DFT results

With r2SCAN+SOC, we obtain for Hf3P(0 1 0) surface in Cmcm, #63 (film thickness 5.1 Å) (remark: doubtful: it includes the strain energy of another functional's geometry) a surface energy per unit area of 2.02 J m-2.
With HSEsol, we obtain for the (001) surface of SnGe2 in Imma (12.0 Å film, hydrogen-capped) a calculated minimum direct band gap of 0.665 eV.
Calculations on a neutral Vac_Yb center in YbMgSn in P31m, #157 (27 atoms/cell) with DFT-HSE06 yield a calculated gap between the highest occupied and lowest unoccupied levels of 0.000 eV.
Calculations on a Bi_Nd center in NdTlS2 in R-3m, #166 (site fraction 1/7) with DFT-PBEsol yield a mean density of states in a window of roughly ±0.4 eV centred on EF of 0.949 states/eV per atom, an electron spin polarization in an energy window around EF of 99.38 %, a total magnetic moment per cell of 18 Bohr magnetons and a largest local spin magnetic moment μ_spin of 2.899 Bohr magnetons.
With DFT-r2SCAN, we obtain for a S_Cl center in Sn2F3Cl in P213, #198 (site fraction 1/4) a total magnetic moment per cell of 1 Bohr magnetons and a largest local spin magnetic moment μ_spin of 0.462 Bohr magnetons.
With HISS, we obtain for V8Cr(1 0 1) surface in I4/mmm, #139 (film thickness 8.4 Å) a calculated energy band gap of 0.00 eV.
Calculations on Ru3Co4Ag in P1 with DFT-HSE06 yield a calculated energy band gap of 0.00 eV.
With DFT-r2SCAN, we obtain for a Mn_Fe center in FeAl3Si2 in Pbcn, #60 (site fraction 1/4) a substitution energy E_sub of 0.17 eV.
With SevenNet-l3i5+D3(BJ) (machine-learned potential), we obtain for PdPtSn2S8 in P-1, #2 an average volume per atom of 20.2 Å³ per atom.
With DFT-HSE06, we obtain for the (110) surface of Mg3ZrPt2 in Pmc21 (11.2 Å film) a calculated energy band gap of 0.00 eV.
With DFT-r2SCAN, we obtain for In4N3As in P3m1, #156 a lattice parameter a of 3.686 angstrom, a lattice parameter c of 12.41 angstrom, a ρ_calc of 6.553 g/cc, a mean nearest-neighbor separation of 2.222 angstrom and a shortest interatomic distance d_min of 2.149 angstrom.
With DFT-HSE06, we obtain for ScZn3GaO6 in R3m, #160 a calculated widest gap in the density of states around EF of 3.391 eV and a calculated gap between the highest occupied and lowest unoccupied levels of 3.391 eV.
With DFT-r2SCAN, we obtain for a neutral Vac_Se center (site 2 of 3) in Y4Se5Te in C2/m, #12 (vs. pure elements, 30 atoms/cell) a formation energy of 3.49 eV.
With DFT-r2SCAN, we obtain for C14 Laves phase CaCd2(10-10) surface (film thickness 5.1 Å) a mean nearest-neighbor separation of 3.063 angstrom, a vertical distance between the film's topmost and bottommost nuclei of 3.969 angstrom and a shortest interatomic distance d_min of 2.863 angstrom.
With vdW-DF3-opt2, we obtain for a 2D sheet of Ta2S an E_vac − EF of 4.14 eV.
With DFT-r2SCAN, we obtain for a neutral Vac_La center (12-fold site) in La3PdIn11 in P4/mmm, #123 (30 atoms/cell) a mean density of states in a window of roughly ±0.4 eV centred on EF of 0.465 states/eV per atom.
With BLYP, we obtain for Ni2SeTe2(1 0 0) surface in P-1, #2 (film thickness 10.9 Å) an E_vac − EF of 4.52 eV.
Calculations on a neutral Vac_Ta center in TaSn2S3Se3 in P3m1, #156 (36 atoms/cell) with HSE06+D3(BJ) yield a mean density of states in a window of roughly ±0.4 eV centred on EF of 0.115 states/eV per atom.
With DFT-HSE06, we obtain for InAl2P2As(0 1 0) surface in Cm, #8 (film thickness 10.0 Å) a conduction band minimum below the vacuum level of 4.21 eV.
With PBEsol+DMFT, we obtain for Ni2As in Fm-3m, #225 a largest screened d-shell local moment in the paramagnetic phase of 0.098 Bohr magnetons and a largest instantaneous d-electron local moment of 1.003 Bohr magnetons.
Calculations on a Cd_Hg center (next to 1 S and 3 Se) in Hg3SSe2 in Cm, #8 (site fraction 1/18) with DFT-PBEsol yield a substitution energy E_sub of -0.74 eV.
Calculations on a F_O center (5-fold site) in Rb2Sb2Al2O7 in P-3m1, #164 (site fraction 1/14) with DFT-PBEsol (remark: doubtful: two programs disagree under PBEsol) yield a largest local spin magnetic moment μ_spin of 0.079 Bohr magnetons.
With DFT-r2SCAN, we obtain for NbRh8(0 0 1) surface in I4/mmm, #139 (film thickness 7.6 Å) a surface energy per unit area of 2.73 J m-2.
Calculations on a neutral Rh interstitial in SrRh2P2 in P3221 (30-atom cell) with DFT-PBEsol yield a calculated gap between the highest occupied and lowest unoccupied levels of 0.000 eV.